Calculated properties

tetragonal ZrVGe2 (P4/nmm) by r2SCAN => calculated density 7.02 g/cm^3, energy relative to the most stable decomposition products 44 meV/atom, crystal binding energy relative to isolated atoms 5.15 eV/atom, density of states at the Fermi energy 0.31 per eV per atom
triclinic Sc3AsO6 (P-1) by r2SCAN+rVV10 => calculated density 4.20 g/cm^3, energy relative to the most stable decomposition products 13 meV/atom, crystal binding energy relative to isolated atoms 6.53 eV/atom
monoclinic Ta7Si (P2/m) by r2SCAN => calculated density 15.41 g/cm^3, energy relative to the most stable decomposition products 32 meV/atom, crystal binding energy relative to isolated atoms 7.76 eV/atom, density of states at the Fermi energy 0.86 per eV per atom
Ca3Al2Si3O12 (Ia-3d) by r2SCAN => calculated density 3.60 g/cm^3, energy relative to the most stable decomposition products -28 meV/atom, crystal binding energy relative to isolated atoms 6.39 eV/atom; vs expt.: density 3.595 g/cm³ (garnet (grossular))
monoclinic GaMo3N5 (Cm) by r2SCAN+rVV10 => calculated density 7.66 g/cm^3, energy relative to the most stable decomposition products 77 meV/atom, crystal binding energy relative to isolated atoms 5.57 eV/atom, density of states at the Fermi energy 0.08 per eV per atom
cubic WMn3C (Pm-3m) by r2SCAN => calculated density 10.87 g/cm^3, energy relative to the most stable decomposition products 259 meV/atom, crystal binding energy relative to isolated atoms 4.87 eV/atom, density of states at the Fermi energy 0.43 per eV per atom
monoclinic Cu2Mo2Te5 (P21/m) by r2SCAN+rVV10 => calculated density 7.60 g/cm^3, energy relative to the most stable decomposition products 94 meV/atom, crystal binding energy relative to isolated atoms 3.78 eV/atom, density of states at the Fermi energy 0.34 per eV per atom
tetragonal Nb12Sb4H (P-4m2) by r2SCAN => calculated density 8.96 g/cm^3, crystal binding energy relative to isolated atoms 5.64 eV/atom, density of states at the Fermi energy 0.266 per eV per atom
Nb6Mn6Si4BAs (P-62m) by r2SCAN => calculated density 7.12 g/cm^3, energy relative to the most stable decomposition products 17 meV/atom, crystal binding energy relative to isolated atoms 5.33 eV/atom, density of states at the Fermi energy 0.53 per eV per atom
Gd2IrO5 (P21/c) by r2SCAN+rVV10 => calculated density 10.19 g/cm^3, energy relative to the most stable decomposition products 65 meV/atom, crystal binding energy relative to isolated atoms 6.49 eV/atom, density of states at the Fermi energy 0.32 per eV per atom
cubic LaAl (Pm-3m) by r2SCAN => calculated density 4.97 g/cm^3, energy relative to the most stable decomposition products 85 meV/atom, crystal binding energy relative to isolated atoms 4.14 eV/atom, density of states at the Fermi energy 0.27 per eV per atom; vs expt.: LaAl (Cmcm): density 5.145 g/cm³ (X-ray density)
cubic AcPtBi (F-43m) by r2SCAN => calculated density 11.60 g/cm^3, energy relative to the most stable decomposition products -8 meV/atom, crystal binding energy relative to isolated atoms 4.90 eV/atom, density of states at the Fermi energy 0.02 per eV per atom